We ran SevenNet-l3i5 (machine-learned potential) on MoW2Se4Te2 [P3m1, trigonal] (remark: doubtful: it includes the strain energy of another functional's geometry) and found that its formation energy from the elements is -0.45 eV atom⁻¹.